Computed values

We ran SevenNet-0+D3(BJ) (machine-learned potential) on In2Bi2Se5 (P-3m1) and found that its bulk modulus is 48 GPa. We ran optB88-vdW on NiCuSb₂ (P3̄m1, no. 164) (-2% biaxial strain parallel to (112̄0)) and found that its density of states within about 0.2 eV of the Fermi level is 0.374 states/eV per atom and its mean Fermi velocity is 7.412 10⁵ m/s. We ran PBEsol on Al3NAs2 (I-4m2) (-1.5% uniaxial strain along [110]) (remark: doubtful: the gap is so narrow that the bands may be crossed or inverted) and found that its calculated band gap is 0.1 eV. We ran mBEEF on ZnAlPS (R3m, no. 160) (remark: doubtful) and found that its electron effective mass is 0.25 electron masses. When Zn₂AsBr (I4̄2d, no. 122) is calculated with TASK, the electron effective mass is 0.19 electron masses. When Y₃Si (Pm3̄m, no. 221) is calculated with r2SCAN, the density of states within about 0.2 eV of the Fermi level is 1.246 states/eV per atom, the mean Fermi velocity is 3.401 10⁵ m/s, the Drude plasma energy (mean over directions) is 4.465 eV and the resistivity times mean free path, ρλ (mean over directions) is 10.23 10⁻¹⁶ Ω m². When VBiO₅ (C2/c, no. 15) (-0.75% biaxial strain parallel to (001)) is calculated with PBEsol, the volume is 16 Å³ per atom. We ran r2SCAN on W₂SO₅ (P4mm, no. 99) (biaxially strained by +1.5% in the (110) plane, cell otherwise fixed) (remark: doubtful: two programs disagree under PBEsol) and found that its lowest optical phonon at the zone centre (negative if imaginary) is -121.8 cm⁻¹. We ran rVV10 on InSbS₃ (C2/m, no. 12) and found that its volume is 25 Å³ per atom. When Sc₄P₃N (Pm3̄m, no. 221) is calculated with HSE06, the shear modulus (Hill average) is 83.62 GPa, the Young's modulus (Hill average) is 202.1 GPa, the highest zone-centre vibration of the computed cell is 387.6 cm⁻¹, the Poisson's ratio (Hill average) is 0.208, the longitudinal speed of sound in a polycrystal is 8.043 km/s and the transverse speed of sound in a polycrystal is 4.883 km/s. We ran r2SCAN on Al₂SnSe (I4̄2d, no. 122) (+2% biaxial strain parallel to (110)) (remark: without LO-TO splitting) and found that its highest zone-center phonon is 340 cm⁻¹. When NbRuIrCo (Pmmm, no. 47) (under 3 GPa pressure) is calculated with SCAN, the density of states within about 0.2 eV of the Fermi level is 0.750 states/eV per atom and the mean Fermi velocity is 4.267 10⁵ m/s. When MgZnHg2S4 (I-42m) is calculated with PET-OMAD-S (machine-learned potential) (remark: without LO-TO splitting), the highest zone-center phonon is 334 cm⁻¹. We ran PET-OMat-S (machine-learned potential) on C7Ge4Si (P3m1) and found that its volume is 11 Å³ per atom. When tellurium (Te) (R3̄, no. 148) (under 1 GPa pressure) is calculated with WC, the lowest optical phonon at the zone centre (negative if imaginary) is 66.79 cm⁻¹. We ran PBEsol on MgHf₂N (C2/m, no. 12) and found that its volume is 17 Å³ per atom.